Computed values

ZB InP, Mg at the In position neighboring Se at the P position (Mg_{In}–Se_{P}), in its lowest form at each charge by DFT (r2SCAN) → lowest eigenvalue of the elastic dipole tensor in charge state 0 (positive for lattice expansion) 1.1 eV, intermediate principal elastic dipole component, charge 0 (sign convention: positive = expansive) 1.7 eV, maximum eigenvalue of the elastic dipole tensor Pij for q = 0 (positive = expansive) 1.7 eV
reaction 2 NiCp2(g) + 3 Al(CH3)3(g) + 13/2 H2(g) → Ni2Al3(s) + 4 CpH(g) + 9 CH4(g) by RPBE//rev-vdW-DF2 (remark: this method missed its lab check, putting depositions too far uphill) → E_elec(products) − E_elec(reactants) -11.20 eV, reaction free energy at 200 °C with each gas at 1 bar -10.33 eV, reaction free energy at 300 °C with each gas at 1 bar -10.37 eV, reaction free energy at 400 °C with each gas at 1 bar -10.35 eV
InGaZnO4 (P2/m), N on O's site next to N on O's site, Ga and Zn ordered in rows, charge +2, spin 1, on the O site with 2 Ga and 2 Zn at a mean 1.99 Å and the O site with 3 In and 1 Zn at a mean 2.12 Å, about C1 symmetry, nucleus: In with 5 O at 2.08 to 2.31 Å and 1 N at 2.22 Å, 2.22 Å from the atom with the most spin by PBEsol on HSE06 geometries (remark: the ground state is unsure) → indium-115 quadrupole coupling constant eQV_zz/h 149 MHz, site spin magnetisation (Voronoi-cell integration) 0.044 electrons
clean Re(0001) single-crystal surface, ordered monolayer of the carboxylic acid C7H6O2 (R-COOH → RCOO* + ½ H2, R = phenyl), 4.36 molecules per nm², 2 per cell by rev-vdW-DF2 (remark: this kind of calculation missed its lab check; such changes were mostly too negative; a ring has leant over, and binds through its carbons) → overlayer-induced change in work function ΔW -1.47 eV
NH₃* dissociation to NH₂* + H* on PF₃/Ir(111) with 2.9 PF₃ species/nm², 1.03 nm² cell by r2SCAN+rVV10//rev-vdW-DF2 (remark: the same calculation in rev-vdW-DF2 missed its lab check on clean surfaces' barriers) → activation barrier relative to the adsorbed reactant 1.43 eV, ETS − E(separately adsorbed products) 1.08 eV, TS energy shift, covered minus clean surface, gas-referenced 0.03 eV
monoclinic HfO₂, N at the O position neighboring an O vacancy (N_{O}–V_{O}), on the O site with 4 Hf neighbours at a mean 2.20 Å and the O site with 3 Hf neighbours at a mean 2.08 Å, net spin 0 μB at charge +1 and 1 μB at charge 0 by HSE06 + one-dimensional multiphonon theory (remark: other routes probably dominate; such values missed their lab check badly, and real capture can be far faster) → electron capture cross-section σn at 300 K via direct multiphonon emission, defect charge q = +1 before capture 1.1e-15 cm², electron capture cross-section σn at 150 K via direct multiphonon emission, defect charge q = +1 before capture 1.3e-15 cm², electron capture cross-section σn at 450 K via direct multiphonon emission, defect charge q = +1 before capture 1e-15 cm², nonradiative electron capture coefficient at 300 K, direct multiphonon emission, for a center initially in charge state +1 1e-08 cm³/s, activation energy of the electron capture cross-section near 300 K, charge state +1 0.00 eV
Cl at the (10-13)[1-210] symmetric tilt grain boundary in hcp Ru, substituting for Ru, 1.5 solute atoms per nm² by PBEsol + Landauer transport (remark: the same calculation in r2SCAN missed its lab check on pure metals' clean boundaries; may not be converged) → impurity-induced excess boundary resistance (resistance × area) 0.101 fΩ m², area-normalized resistance 0.421 fΩ m², R̄ 42.5 %, G/A (Landauer) 1.009 ×10¹⁵ S/m²
Al-As bond breaking by H2O in the water-solvated Al(OH)₂(H₂O)-AsH₂ cluster model of AlAs, 3 further explicit waters, in pure water, hydrolysis by LC-ωPBE-D3(BJ)/SMD//B3LYP-D4 (remark: this method missed its lab check; includes the metal's uptake of water; the metal may hold too few waters) → relative Gibbs energy of the pre-reactive complex (25 °C, separated reactants as zero) -14.3 kJ mol⁻¹, G_rel(TS1), separated-reactant reference, Al–As cleavage, 25 °C 30.5 kJ mol⁻¹, ΔG(INT) vs. separated reactants, bond cleaved and no new non-water ligand on the metal, 25 °C 12.4 kJ mol⁻¹, ΔG(separated reactants → product complex) at 25 °C -77.8 kJ mol⁻¹
amorphous InGaO_x (In/Ga = 1/1), O atom (neighbours In at 2.03 Å (which has 5 O), In at 2.09 Å (6 O), In at 2.12 Å (5 O)), defect-free, quenched sample 5, 1 eV broadening, energy scale calibrated to ZnO's measured peak by r2SCAN with a full core hole (remark: such values missed their lab check; a learned potential made the glass) → oxygen K-edge photoabsorption onset (defined by σ reaching 0.25 Mb) 531.37 eV, E_centroid (O K-edge XAS, 528–548 eV) 538.50 eV, O K-edge NEXAFS peak position (1st of 5) 532.8 eV, O K-edge NEXAFS peak energy (2nd peak out of 5) 537.1 eV, E_peak (O K-edge absorption, peak 3 of 5) 540.8 eV, E_peak (O K-edge XAS, peak 4 of 5) 542.9 eV
the gas-phase protolysis Ta(CH3)3Cl2 + CH3SH → Ta(CH3S)(CH3)2Cl2 + CH4 by PW6B95-D3(BJ)//ωB97X-D3(BJ) (remark: the same calculation in ωB97M-V missed its lab check on transition metals' reaction enthalpies) → ΔrH(298 K) -111.6 kJ mol⁻¹
hydroxyl-covered (0001) face of alpha-Al₂O₃ bearing 15.3 bridged OH groups per square nanometre, surface O atom (bonded to 2 Al, and to Hf of the adsorbate; level with the adsorbate-free surface's top heavy atom; O-Al 1.82 to 1.97 Å, O-adsorbate Hf 1.90 Å) beside the adsorbed product of the step O-H* + O-HfCl3* → (O)2HfCl2* + HCl (earlier: HfCl4 binds at O-H and loses Cl as HCl), coverage 0.73 per nm² by r2SCAN on r2SCAN+rVV10 geometries (remark: the product may have lower forms) → Bader charge on O in the ground state -1.42 e, final-state partial charge on O from Bader analysis, including the charge of the core hole -0.84 e
bare Si(100), with buckled dimers (p(2×2)), Cl atom (in Cl3Si; bonded to Si; one of 3 alike) of the adsorbed product of the step SiCl3* → SiCl2* + Cl* (earlier: Si2Cl6 dissociates at its bond to SiCl3; SiCl3 = trichlorosilyl), coverage 0.85 per nm² by r2SCAN+rVV10 (remark: the product may have lower forms) → d_Cl-Si 2.07 Å, vertical position with respect to the top non-H surface atom prior to adsorption 1.7 Å